First-principles data

A neutral vacant Ge site (8-fold site) in orthorhombic MoGeSi (space group #31) (24-atom cell, from the pure elements) was studied in SevenNet-l3i5 (machine-learned potential), where its formation energy equals 1.4 eV.

A neutral vacant Hg site (site 3 of 3) in monoclinic Hg₄SnGeSe₈ (space group #5) (28-atom cell, from the pure elements) was studied in PET-OMat-S (machine-learned potential), where its formation energy equals 1.3 eV.

Within LDA, a neutral S-on-Mo antisite (site 2 of 2) in WMo3S6Se2 (space group P-6m2) (36-atom cell, from the pure elements) (remark: doubtful: it includes the strain energy of another functional's geometry) is found to have a formation energy of 5.5 eV.

A neutral vacant Ti site (site 3 of 4) in monoclinic Ti₃CN₂ (space group #12) (36-atom cell, from the pure elements) was studied in PET-OMat-S (machine-learned potential), where its formation energy equals 4.9 eV.

Within PBEsol, a neutral vacant N site (5-fold site) in monoclinic NaSi₂N₃ (space group #8) (36-atom cell, from the pure elements) (remark: doubtful: it relaxed to a cell whose proportions differ from the given one's by over 8%) is found to have a formation energy of 4.9 eV.

Within PBEsol, neutral Al on the Ga site in tetragonal GaAlP₂ (space group #115) (32-atom cell, from the pure elements) (remark: doubtful: it includes the strain energy of another functional's geometry) is found to have a formation energy of -0.4 eV.

Within vdW-DF-cx, a neutral H interstitial defect in tetragonal Ba₂SbVO₆ (space group #123) (30-atom cell, from the pure elements) (remark: doubtful: it includes the strain energy of another functional's geometry) is found to have a formation energy of 0.4 eV.

Within PBEsol, neutral Re on the Hf site in hexagonal HfRe₂ (space group #194) (36-atom cell, Re-rich) is found to have a formation energy of 1.4 eV.